Computed values

formula, system, theory, remark, result
pair of neutral Ti and Cs atoms in vacuum, "lowest electronic state found, relative to the separated-atom limit", scalar-relativistic PBE0, not checked against measurements, interaction energy (0.7 Å apart) 644.1 eV; interaction energy (0.8 Å apart) 410.4 eV; interaction energy (0.9 Å apart) 273.5 eV; interaction energy (1 Å apart) 183.9 eV; interaction energy (1.1 Å apart) 122.6 eV; interaction energy (1.2 Å apart) 83.19 eV
pair of neutral Ni and Mo atoms in vacuum, "lowest electronic state found, relative to the separated-atom limit", scalar-relativistic MP2, not checked against measurements, interaction energy (0.7 Å apart) 542.9 eV; interaction energy (0.8 Å apart) 304.7 eV; interaction energy (2.2 Å apart) -1.090 eV
an isolated pair of neutral N and Fe atoms, "lowest electronic state found, relative to the separate atoms", scalar-relativistic LDA, not checked against measurements, interaction energy (0.9 Å apart) 25.05 eV; interaction energy (1 Å apart) 11.19 eV; interaction energy (1.1 Å apart) 3.137 eV; interaction energy (1.2 Å apart) -1.451 eV; interaction energy (1.3 Å apart) -3.821 eV; interaction energy (1.4 Å apart) -4.773 eV
pair of neutral He and Kr atoms in vacuum, "lowest electronic state found, relative to the separated-atom limit", scalar-relativistic r2SCAN, this method missed its lab check on noble gases' repulsion below 80 eV, interaction energy (1.3 Å apart) 10.23 eV; interaction energy (1.4 Å apart) 7.487 eV; interaction energy (1.5 Å apart) 5.438 eV; interaction energy (1.6 Å apart) 3.922 eV; interaction energy (1.8 Å apart) 2.003 eV; interaction energy (2 Å apart) 1.002 eV
pair of neutral Ni and Os atoms in vacuum, "lowest electronic state found, relative to the separated-atom limit", scalar-relativistic PBE0, not checked against measurements, interaction energy (0.8 Å apart) 409.9 eV; interaction energy (0.9 Å apart) 237.7 eV
an isolated pair of neutral He and S atoms, "lowest electronic state found, relative to the separate atoms", scalar-relativistic Hartree-Fock, not checked against measurements, interaction energy (1.2 Å apart) 4.152 eV; interaction energy (1.3 Å apart) 3.391 eV; interaction energy (1.4 Å apart) 2.964 eV; interaction energy (1.5 Å apart) 2.714 eV; interaction energy (1.6 Å apart) 2.438 eV; interaction energy (1.8 Å apart) 1.331 eV
an isolated pair of neutral Cu and Sn atoms, "lowest electronic state found, relative to the separate atoms", scalar-relativistic ωB97M-V, not checked against measurements, interaction energy (1.3 Å apart) 39.36 eV; interaction energy (1.4 Å apart) 24.67 eV; interaction energy (1.5 Å apart) 15.33 eV; interaction energy (1.6 Å apart) 9.205 eV; interaction energy (1.8 Å apart) 2.395 eV; interaction energy (2 Å apart) -0.500 eV
an isolated pair of neutral F and Sr atoms, "lowest electronic state found, relative to the separate atoms", scalar-relativistic CCSD(T), not checked against measurements, interaction energy (1.6 Å apart) -1.770 eV; interaction energy (1.8 Å apart) -4.473 eV
pair of neutral V and Pb atoms in vacuum, "lowest electronic state found, relative to the separated-atom limit", scalar-relativistic LDA, not checked against measurements, interaction energy (0.7 Å apart) 769.6 eV; interaction energy (0.8 Å apart) 458.9 eV; interaction energy (0.9 Å apart) 286.8 eV
pair of neutral F and Ir atoms in vacuum, "lowest electronic state found, relative to the separated-atom limit", scalar-relativistic LDA, "not checked against measurements; lacks spin-orbit coupling, which matters here", interaction energy (0.8 Å apart) 172.3 eV; interaction energy (0.9 Å apart) 100.3 eV; interaction energy (1 Å apart) 57.75 eV; interaction energy (1.1 Å apart) 31.53 eV; interaction energy (1.2 Å apart) 15.34 eV; interaction energy (1.3 Å apart) 5.587 eV
pair of neutral Li and Bi atoms in vacuum, "lowest electronic state found, relative to the separated-atom limit", scalar-relativistic r2SCAN, "not checked against measurements; lacks spin-orbit coupling, which matters here", interaction energy (2.2 Å apart) -0.768 eV; interaction energy (2.4 Å apart) -1.265 eV
an isolated pair of neutral Ca and As atoms, "lowest electronic state found, relative to the separate atoms", scalar-relativistic CCSD(T), not checked against measurements, interaction energy (0.2 Å apart) 12015.5 eV; interaction energy (0.25 Å apart) 7323.2 eV; interaction energy (0.3 Å apart) 4751.4 eV; interaction energy (0.35 Å apart) 3263.2 eV; interaction energy (0.4 Å apart) 2346.2 eV; interaction energy (0.45 Å apart) 1695.6 eV
an isolated pair of neutral H and Zn atoms, "lowest electronic state found, relative to the separate atoms", scalar-relativistic ωB97M-V, not checked against measurements, interaction energy (0.25 Å apart) 407.2 eV; interaction energy (0.3 Å apart) 261.9 eV; interaction energy (0.35 Å apart) 175.0 eV; interaction energy (0.4 Å apart) 121.2 eV; interaction energy (0.45 Å apart) 86.60 eV; interaction energy (0.5 Å apart) 63.58 eV
pair of neutral Mn and Rb atoms in vacuum, "lowest electronic state found, relative to the separated-atom limit", scalar-relativistic MP2, not checked against measurements, interaction energy (0.8 Å apart) 306.8 eV; interaction energy (0.9 Å apart) 184.5 eV; interaction energy (1 Å apart) 117.1 eV; interaction energy (1.1 Å apart) 74.76 eV; interaction energy (1.2 Å apart) 48.61 eV; interaction energy (1.3 Å apart) 31.82 eV
pair of neutral Cl and Pb atoms in vacuum, "lowest electronic state found, relative to the separated-atom limit", scalar-relativistic CCSD(T), not checked against measurements, interaction energy (0.4 Å apart) 3830.7 eV; interaction energy (0.45 Å apart) 2729.3 eV; interaction energy (0.6 Å apart) 1140.0 eV; interaction energy (0.7 Å apart) 679.7 eV; interaction energy (0.8 Å apart) 412.8 eV; interaction energy (0.9 Å apart) 258.6 eV
pair of neutral Ar and Cs atoms in vacuum, "lowest electronic state found, relative to the separated-atom limit", scalar-relativistic r2SCAN, not checked against measurements, interaction energy (0.6 Å apart) 1004.8 eV; interaction energy (0.7 Å apart) 611.3 eV; interaction energy (0.8 Å apart) 399.9 eV; interaction energy (0.9 Å apart) 272.9 eV; interaction energy (1 Å apart) 191.4 eV; interaction energy (1.1 Å apart) 135.2 eV